Ga dangling bond with three N back-bonds and added SH near the SiO₂ interface on the polar faces of Al₀.₂₅Ga₀.₇₅N, 0.6 Å into Al₀.₂₅Ga₀.₇₅N from its metal-face (0001) plane, which forms interface 1 with SiO₂
functional: TASK
remark: one site in one model; shallow levels aren't counted; a lower structure may be missing; the passivant also bonds to other atoms; the passivant doesn't stay bonded at the defect; the defect moves or rebonds away from this site; a nearby site is lower; a lower state of another sort isn't counted; its depth differs with its charge
stable charge with the Fermi level at the VBM of Al0.25Ga0.75N: 2 e
stable charge with the Fermi level at the CBM of Al0.25Ga0.75N: 0.00 e

N_O centre near the interface of Al₂O₃-capped Al₀.₂₅Ga₀.₇₅N(0001), depth 0.7 Å in the amorphous Al₂O₃ from interface 1 (Ga-polar (0001) Al₀.₂₅Ga₀.₇₅N/a-Al₂O₃), site with 2 Al and 1 Ga neighbours
functional: r²SCAN
remark: one site in one model; shallow levels aren't counted
stable charge with the Fermi level at the VBM of Al0.25Ga0.75N: 2 e
stable charge with the Fermi level at the CBM of Al0.25Ga0.75N: -1 e